With r2SCAN, for the best-conducting or the mean polarisation, we obtain for hexagonal SrCuSi [P6₃/mmc, #194] an E_pl of the lowest plasmon mode (best-conducting or average polarization) of 3.16 eV. With r2SCAN, we obtain for tetragonal LiSrH₂Cl [P4mm, #99] a cell volume per atom of 17.6 A^3/atom. With r2SCAN+rVV10, we obtain for trigonal TiBCl [P3̄m1, #164] a lowest zone-center optical phonon frequency of 143 1/cm and a maximum zone-center phonon frequency without the nonanalytic correction of 743 1/cm. With r2SCAN, we obtain for orthorhombic CaPdH [Cmcm, #63] a density of 5.14 g/cm³, an energy relative to competing phases of 108 meV/atom, an atomization energy per atom of 3.43 eV per atom and a density of states at the Fermi level of 0.30 per eV per atom.